First-principles data

Mg5In3 (Cmmm), spin-orbit: if heavy | r2SCAN meta-GGA | resistivity at 300 K of a square wire 8 nm wide in r2SCAN, with any correction for spin-orbit coupling: 21.1 μΩ cm
DyICl2 (Cmcm, #63) | r2SCAN+rVV10 | energy of formation: -2.31 eV/atom
Sc2V4O9 (P-3c1, #165) | HSE06 hybrid DFT | calculated least direct gap: 2.51 eV
NiAu3 (P4/mmm, #123) | r2SCAN+rVV10 | shear modulus: 37 GPa | Young's modulus: 104 GPa
UZrIr6 (P4/mmm, #123) | r2SCAN meta-GGA | energy of formation: -0.78 eV/atom
InVO2(SeO3)2 (Pm, #6) | HSE06 hybrid DFT | calculated least direct gap: 3.19 eV | calculated band gap with spin-orbit coupling: 3.18 eV
Bi3AlS6 (Cmc21) | HSE06 hybrid DFT | calculated least direct gap: 2.37 eV
Zr2SbO2 (I4/mmm, #139) | phonons alone in PBEsol, at 300 K | mean free path of electrons at 300 K: 7.5 nm
Be2Sn2AsP3 (C2, #5) | the Bethe-Salpeter equation for an X-ray absorption spectrum (on r2SCAN's bands) | cross-section at the first peak of the Be K edge by the Bethe-Salpeter equation: 4.90 Mb
KTeCl5 (Cc) | r2SCAN meta-GGA | energy of formation: -1.16 eV/atom
Er2Ni2Sn (P4/mbm) | r2SCAN meta-GGA | coherence length without defects in r2SCAN: 3031 nm | London penetration depth without defects in r2SCAN: 55 nm | product of λ and the phonons' mean square energy in r2SCAN: 70 meV² | logarithmic mean energy of the phonons that couple: 11.7 meV
D019 Ti3Ga (P63/mmc, #194) | DFT (PBEsol) | energy of formation: -0.35 eV/atom